First-principles data

Compound & System & Theory & Remark & Share of the named motion in the band [%] \\
\hline
α-cristobalite SiO2(101) at a coverage of 4.9 NH2 nm⁻² & band of the rock of CH3 bonded to C (mixed with the rock of CH3 bonded to N; rock of CH2 bonded to C and N; the highest in wavenumber of 3 such; one mode per cell) at the reacting site after the step N-H* + Hf(NEtMe)4 → N-Hf(NEtMe)3* + HNEtMe, 1.6 nm² cell & r²SCAN+rVV10 & one of several forms of this termination; the product may have lower forms & 26 \\